Computed values

| Compound | Symmetry | Functional | Result |
|---|---|---|---|
| LuH2Se2Cl | P2_1/m | MACE-MPA-0 (machine-learned potential) | lowest optical phonon at the zone centre (negative if imaginary) 39.50 cm⁻¹ |
| Ta3W2Mo | Cmm2 | PBEsol | bulk modulus 253 GPa |